crystal; space group; method; remark; mixing energy relative to Zr6IrSb2 and Zr6IrBi2 in the P-62m structure [meV/atom]
BiIrZr6Sb; P-6; SCAN; doubtful: it includes the strain energy of another functional's geometry; -1.074